First-principles data

Calculations on extra O atom at an interstitial site near the amorphous SiO2/amorphous InGaZnO4 interface (1.1 Å inside a-InGaZnO4 from interface 2, coordinated by 3 In (q = +2) or by 1 Ga and 2 Zn (q = -2)) with HISS (remark: one site in one model; the defect moves or rebonds away from this site; the same calculation in HSE06 missed its lab check) yield a (+1/0) charge transition level above the VBM of amorphous InGaZnO4 of 1.66 eV.